DFT results

PdNiAgIn2 in P3m1, at 8 GPa
functional: r2SCAN meta-GGA
cell volume per atom: 17.0 Å3/atom